{"compound": "BN (boron nitride)", "space_group": "No. 187", "method": "rev-vdW-DF2", "lowest zone-center optical phonon frequency (negative if imaginary) [1/cm]": 48.82}
{"compound": "Y2Rh2CoSn5", "space_group": "No. 36", "method": "PBE", "volume per atom [Å³ per atom]": 21}